DFT results

We ran HSE06 on ScAlCO (P6₃mc) and found that its calculated Eg is 2.18 eV.
When La₄BrCl₃ (I4/mmm) is calculated with r²SCAN+rVV10, the enthalpy of formation is -1.75 eV per atom.
When Ni2CrTe3 (P63/mmc) is calculated with r²SCAN+rVV10, the crystallographic density Dx is 7.73 g cm⁻³, the formation energy ΔEcp relative to the most competing phases is 76 meV per atom, the cohesion energy is 3.73 eV per atom and the electronic DOS g(EF) is 0.29 per eV per atom.
We ran r²SCAN+rVV10 on the Ni₂Ir(051) surface (Immm) and found that its surface energy per unit area is 2.66 J m⁻².
When YMg₅Pd₆ (Cmmm) is calculated with RPBE, the ΔE_H (RPBE) is -0.288 eV, the adsorption energy of CO calculated with the RPBE functional is -0.75 eV and the DFT-RPBE adsorption energy of atomic hydrogen minus that of CO is 0.46 eV.
We ran r²SCAN+rVV10 on trizinc diarsenide (Zn₃As₂) (P4₂/nmc) and found that its magnetization M is 0.00 μ_B/atom.
When ScZr₃C₃O (Amm2) is calculated with r2SCAN, the enthalpy of formation is -1.54 eV per atom.
When the (11-20) surface of In4SnSe8 (R3m) is calculated with r2SCAN, the surface energy per unit area is 0.31 J m⁻².